At the r2SCAN molecular dynamics level, the recoil ejection of O from the surface of initially bare TiN(100), then modified (N replaced by O: 2.8 per nm²) (primary knock-on atom O, 0.14 Å deeper than the outermost atom, 5 O–Ti bonds to the slab, directed along the normal toward vacuum, 0.71 nm² cell, 0 K) (remark: not checked against measurements) shows an outward E_kin of O after escape (estimate for 9.485 eV recoil) of 0.52 eV and an outward E_kin of O after escape (estimate for 11.62 eV recoil) of 2.75 eV.
According to r2SCAN molecular dynamics, the recoil ejection of O from the surface of clean W(110) + 7.1 O/nm² (outward normal impulse on an outermost oxygen atom bound to the surface via 3 tungsten neighbors, 0.85 nm² simulation cell at 0 K) (remark: not checked against measurements) has an outward E_kin of O after escape (estimate for 7.773 eV recoil) of 0.25 eV and an outward E_kin of O after escape (estimate for 10.6 eV recoil) of 3.12 eV.
At the r2SCAN molecular dynamics level, the recoil ejection of O from the surface of bare rutile SnO2(110) (outward normal impulse on an outermost oxygen atom bound to the surface via 2 tin neighbors, 1.29 nm² simulation cell at 0 K) (remark: not checked against measurements) shows an outward E_kin of O after escape (estimate for 6.169 eV recoil) of 0.26 eV and an outward E_kin of O after escape (estimate for 8.035 eV recoil) of 2.21 eV.
According to r2SCAN molecular dynamics, the recoil ejection of O from the surface of bare MgO(100) (kick 25° from the outward normal at a random open azimuth to the O atom, which has 5 O-Mg bonds to the surface and is outermost, 1.41 nm² cell at 0 K) (remark: not checked against measurements) has an outward E_kin of O after escape (estimate for 13.17 eV recoil) of 0.68 eV and an outward E_kin of O after escape (estimate for 15.02 eV recoil) of 2.41 eV.
According to r2SCAN molecular dynamics, the recoil ejection of O from the surface of adsorbate-free monoclinic HfO2(-111) (primary knock-on atom O, 0.46 Å deeper than the outermost atom, 3 O–Hf bonds to the slab, directed along the normal toward vacuum, 1.31 nm² cell, 0 K) (remark: not checked against measurements) has an outward E_kin of O after escape (estimate for 10.77 eV recoil) of 0.43 eV and an outward E_kin of O after escape (estimate for 13.89 eV recoil) of 3.69 eV.
At the r2SCAN molecular dynamics level, the recoil ejection of O from the surface of α-cristobalite SiO2(101) with 4.9 F per nm² (kick along the outward normal to the O atom, which has 2 O-Si bonds to the surface and lies 1.42 Å below the highest atom, 1.63 nm² cell at 0 K) (remark: not checked against measurements) shows an outward E_kin of O after escape (estimate for 11.92 eV recoil) of 0.07 eV and an outward E_kin of O after escape (estimate for 13.6 eV recoil) of 2.47 eV.